Simulation summary

MgZn<sub>5</sub>GeO<sub>8</sub> [Immm] by DFT-r2SCAN → energy of mixing from Mg6GeO8 and Zn6GeO8 in the Fm-3m structure -0.707 meV/atom
Ti<sub>3</sub>Cu<sub>3</sub>S<sub>8</sub> [R-3m], neutral copper-site vacancy (4-fold site), 28-atom cell by DFT-r2SCAN → mean outward shift of the defect site's first shell of neighbours -0.038 Å, largest shift of a host atom 0.214 Å
CaCu2Si [P63/mmc], (10-10) surface, 7.0 Å film by DFT-r2SCAN (remark: doubtful) → density of states within about 0.2 eV of the Fermi level 0.229 states/eV per atom
Ti<sub>3</sub>Nb<sub>2</sub>C<sub>4</sub> (001) surface [C2/m], 13.1 Å film by r2SCAN+SOC → work function 3.42 eV
V<sub>5</sub>Ir (100) surface [Cmmm], 6.4 Å film by DFT-HSE06 → work function 4.93 eV
Ti<sub>2</sub>RuNiGe<sub>2</sub> [Pmn2<sub>1</sub>], indium substitutional on germanium (next to 1 Ni, 3 Ru and 5 Ti), 1 in 8 by DFT-PBEsol → density of states within about 0.4 eV of the Fermi level 0.708 states/eV per atom
Ti5Al [Cmmm] by WC → density of states within about 0.4 eV of the Fermi level 1.312 states/eV per atom
Pd5SnSe [P4/mmm], neutral Se-on-Pd antisite (12-fold site), 28-atom cell by DFT-PBEsol → density of states within about 0.4 eV of the Fermi level 0.545 states/eV per atom
Cd<sub>6</sub>SnSi<sub>5</sub>P<sub>9</sub>As<sub>3</sub> [P1], middle pair by DFT-HSE06 → calculated widest gap near the Fermi level 1.950 eV, calculated gap between filled and empty levels 1.950 eV, interaction energy of the pair (negative for attraction) -0.075 eV
Ag<sub>3</sub>AsS<sub>4</sub> (silver thioarsenate) [Pmn2<sub>1</sub>], cadmium substitutional on silver (site 2 of 2), 1 in 12 by DFT-HSE06 (remark: doubtful) → calculated widest gap near the Fermi level 0.959 eV
SrVO<sub>3</sub> [P2<sub>1</sub>/m], niobium substitutional on vanadium, 1 in 6 by r2SCAN+D3(BJ) → calculated widest gap near the Fermi level 2.166 eV, calculated gap between filled and empty levels 0.000 eV
MgAl<sub>2</sub>SnO<sub>6</sub> [R3] by DFT-PBEsol → elastic Debye temperature 730.7 K